Simulation summary

tetragonal IrFe5(101) (P4/mmm), 8.0 Å thick film
functional: HSE06
magnetization M: 2.7 Bohr magnetons per atom

TiTe (P-6m2)
functional: r²SCAN-L
D(E) averaged from about 0.4 eV below to about 0.4 eV above EF: 0.591 states/eV per atom

Ga3As2Sb (P31m), (10-10) surface, 12.3 Å film
functional: PET-MAD-S 1.6 (machine-learned potential)
specific surface energy: 0.5 J m-2

monoclinic Hf8C3N2 (C2/m), neutral V_Hf (next to 2 C and 1 N), pure-element reservoirs, 26-atom supercell
functional: optB88-vdW
remark: doubtful: it includes the strain energy of another functional's geometry
ΔEf: 3.7 eV

monoclinic CaSrBa2Se3S (Pm)
functional: PBEsol
polycrystalline longitudinal elastic wave velocity vl: 4.206 km s⁻¹
S-wave velocity of the polycrystalline material: 2.417 km s⁻¹
Debye temperature ΘD from the average sound velocity: 256.3 K

orthorhombic Zn4Cd2S3Se3 (Pmm2), Te_Se (site 2 of 3), site fraction 1/6
functional: PBEsol+D3
remark: doubtful: it includes the strain energy of another functional's geometry
substitution energy E_sub: 0.9 eV

hexagonal Pt2Fe(11-20) (P63/mmc), 8.6 Å thick film
functional: MEAM (force field)
specific surface energy: 2.2 J m-2

orthorhombic AlCr5V6 (Immm)
functional: vdW-DF-C09
D(E) averaged from about 0.4 eV below to about 0.4 eV above EF: 0.922 states/eV per atom

rhombohedral SnMgF6 (R-3), Si_Sn, site fraction 1/4
functional: r2SCAN
substitution energy E_sub: -3.1 eV

Pd4Au5 (I4/mmm), (100) surface, 8.5 Å film
functional: HSE03
D(E) averaged from about 0.2 eV below to about 0.2 eV above EF: 0.450 states/eV per atom

Mg6CuGa2 (P-62m)
functional: LDA
D(E) averaged from about 0.4 eV below to about 0.4 eV above EF: 0.381 states/eV per atom

tetragonal Ti3Sb(101) (I4/mcm), 4.6 Å thick film
functional: LDA
remark: doubtful: it includes the strain energy of another functional's geometry
specific surface energy: 1.7 J m-2

trigonal NiPt2PdGe2 (P3m1), Cu_Pt (next to 4 Ge, 3 Pd and 3 Pt), site fraction 1/12
functional: PBEsol
substitution energy E_sub: 1.0 eV

CsCaBr3 (Cmcm), (100) surface, 8.6 Å film
functional: r2SCAN
specific surface energy: 0.3 J m-2

monoclinic Cu2Au4Ba3 (C2/m)
functional: HSE06
remark: doubtful: it includes the strain energy of another functional's geometry
heat of formation: -0.5 eV/atom

CsPdCl3 (Ibam), (010) surface, 13.6 Å film
functional: r2SCAN
electron affinity (EA): 4.0 eV

tetragonal NiPt3Fe2(101) (P4/mmm), 10.4 Å thick film
functional: PBEsol
electron work function: 4.8 eV

SrAl2Te4 (Cccm), neutral Te vacancy (site 2 of 2), 28-atom cell, from the pure elements
functional: MACE-MPA-0 (machine-learned potential)
ΔEf: 2.8 eV

rhombohedral InMg2N(11-20) (R-3m), 9.6 Å thick film
functional: PBEsol
D(E) averaged from about 0.2 eV below to about 0.2 eV above EF: 0.303 states/eV per atom

hexagonal AlZrHf4 (P-6)
functional: LAK
calculated bandgap: 0.0 eV

rhombohedral Sn2CuZnO6 (R3)
functional: MS2
calculated bandgap: 0.0 eV

rhombohedral NiIr(10-10) (R-3m), 6.1 Å thick film
functional: r2SCAN
calculated bandgap: 0.0 eV

monoclinic YS2(010) (C2/m), 6.4 Å thick film
functional: LDA
ionization energy: 4.8 eV

SrAgTeF (P4/nmm), Bi substituting for Te, 1 in 8
functional: r²SCAN+D3(BJ)-ATM
remark: doubtful
total spin magnetic moment of the cell: 0.333 μB
maximum atom-resolved spin moment: 0.093 μB

tetragonal Ga4In3ZnBa2 (P-4m2)
functional: r2SCAN
cell length a: 4.730 angstrom
cell length c: 11.26 angstrom

Rb3As2 (C2/c), (110) surface, 6.3 Å film
functional: PBEsol
D(E) averaged from about 0.2 eV below to about 0.2 eV above EF: 0.529 states/eV per atom

Zr5S2Se8 (C2/m), neutral S vacancy, 30-atom cell
functional: GFN1-xTB (tight binding)
remark: doubtful: it relaxed to a cell whose proportions differ from the given one's by over 8%
calculated E_LUMO − E_HOMO: 0.096 eV

Ti4C3Ge MAX phase, In_Ge, 16.7% In doping
functional: PBEsol
D(E) averaged from about 0.4 eV below to about 0.4 eV above EF: 0.274 states/eV per atom

hexagonal InCa3N3(0001) (P63/m), 7.5 Å thick film
functional: HISS+SOC
calculated minimum vertical band gap: 2.405 eV

triclinic Hf4NO (P-1), neutral V_N, pure-element reservoirs, 36-atom supercell
functional: HSE06
remark: doubtful: it includes the strain energy of another functional's geometry
ΔEf: 3.4 eV

monoclinic VMo3S6Se2 (Cm), neutral vanadium interstitial, simulation box of 24 atoms
functional: r²SCAN+D3(BJ)
electron spin polarization in an energy window around EF: 13.67 %
total spin magnetic moment of the cell: 2.795 μB
maximum atom-resolved spin moment: 2.160 μB

orthorhombic RhSc3(010) (Pnma), 12.6 Å thick film
functional: HSE12s
D(E) averaged from about 0.2 eV below to about 0.2 eV above EF: 0.901 states/eV per atom